Computed values

MACE-MPA-0 (machine-learned potential) predicts that HfZrSnSe6 (R-3, rhombohedral) (ordering with R-3 symmetry, 0% of pairs unlike) (remark: doubtful: it includes the strain energy of another functional's geometry) has an energy per atom referenced to the R3 atomic arrangement of -25.03 meV atom⁻¹.
PBEsol gives Ca2NiPdO6 (R-3, rhombohedral) (ordering with R-3 symmetry, 0% of pairs unlike) an energy per atom referenced to the R3 atomic arrangement of 5.580 meV atom⁻¹.
MS0 gives Rh4BiP3S4 (P1, triclinic) (ordering with P1 symmetry, 42% of pairs unlike) (remark: doubtful: it includes the strain energy of another functional's geometry) an energy per atom referenced to the R3 atomic arrangement of -10.20 meV atom⁻¹.
r2SCAN+rVV10 gives TiZrSnS6 (R-3, rhombohedral) (ordering with R-3 symmetry, 0% of pairs unlike) an energy per atom referenced to the R3 atomic arrangement of -10.11 meV atom⁻¹.
TM predicts that ScIn3S6 (R32) (R32 order with 50% unlike pairs) (remark: doubtful: it includes the strain energy of another functional's geometry) has an energy per atom referenced to the R3 atomic arrangement of 2.391 meV atom⁻¹.
SOGGA predicts that PtNi3S6 (R32, rhombohedral) (remark: doubtful: it includes the strain energy of another functional's geometry) has an energy per atom referenced to the R3 atomic arrangement of 4.925 meV atom⁻¹.